DFT results

We ran r2SCAN+rVV10 on the reaction O-H* + SnBr4 → O-SnBr3* + HBr (first ligand exchange) on hydroxylated wz-ZnO(0001) with 5.6 bridging OH per nm² (1.08 nm² surface cell) (remark: the polar slab has an unscreened field) and found that its zero-point energy correction to the adsorption energy before reaction is 0.05 eV and its ZPE contribution to the overall reaction energy, with reactants and products both at infinite separation is -0.13 eV.

When the etch step *Ga + *NH2 + HF(g) → *Ga-F + NH3(g) (HF turning NH2 into NH3) on GaN(0001) with NH2 (θ = 0.75) and NH3 (θ = 0.25) coadsorbed on separate surface Ga atoms (1.05 nm² surface cell) is calculated with r2SCAN+rVV10 (remark: the polar slab has an unscreened field), the zero-point correction to the adsorption energy before reaction is 0.06 eV and the ZPE(separated products) − ZPE(separated reactants) is 0.01 eV.

When the etch step HCl(g) → Cl (on 1 Ga) + H (on 1 OH) (HCl splitting its H-Cl bond, starting over Ga and O) on hydroxylated β-Ga2O3(010), with 5.8 terminal OH and 5.8 bridging OH per nm² (1.37 nm² surface cell) is calculated with r2SCAN+rVV10, the ZPE correction to the reactant adsorption energy is 0.05 eV and the zero-point energy correction to the reaction energy relative to the separated reactants is 0.17 eV.

We ran r2SCAN+rVV10 on the etch step *Hf + *OH + HF(g) → *Hf-F + H2O(g) (HF turning OH into H2O; once the site has reacted with 1 HF) on m-HfO2(-111), clean surface (1.31 nm² surface cell) and found that its zero-point correction to the adsorption energy before reaction is 0.08 eV and its ZPE(separated products) − ZPE(separated reactants) is -0.01 eV.